{"compound": "silicon dangling bond with three carbon back bonds near the interface between SiO2 and the polar surfaces of 4H-SiC", "system": "0.8 Å into the 4H-SiC from interface 1, the Si face, (0001), of 4H-SiC against SiO2, total charge 0, reaction: among the atoms of Si-H + H2S, a step that breaks Si-H and S-H and forms Si-H, Si-S and O-H", "method": "RPBE", "remark": "one path at one site in one model; a more direct path may be much lower; not checked against measurements", "ΔE_TS relative to a lone neutral passivated DB and H2S gas [eV]": 2.93}